Simulation summary

Calculations on LaAu₆Si₂ (space group P4/mmm) with HSE06 yield a volume per atom of 19 Å³/atom.

With r²SCAN+SOC, we obtain for Sr₆IrO (space group P3̄1m) (uniaxial strain ∥ [0001]: +1.6%) a volume per atom of 41 Å³/atom.

Calculations on Ga₇N₃As₄ (space group R3m) (at 8 GPa) with r²SCAN yield a volume per atom of 16 Å³/atom.

With r²SCAN, we obtain for Mg3ZnO4 (space group Cmmm) (on the lattice of Mg3MnO4) an effective mass of electrons of 0.32 mₑ.

Calculations on Cs₂TlInCl₆ (space group P4/mmm) with PET-OMAD-S (machine-learned potential) yield a ΔEf of -1.4 eV/atom.

With HISS, we obtain for C₆H₄ClNO₂ (space group P1̄) (at 3 GPa) a calculated band gap of 4.6 eV.

With r²SCAN, we obtain for double perovskite NaLa₂TaO₆ a volume per atom of 14 Å³/atom.

With rVV10, we obtain for IrC₄N₂H₄Br₂ (space group Cmmm) (remark: without LO-TO splitting) a highest Γ-point phonon frequency of 3169 cm⁻¹.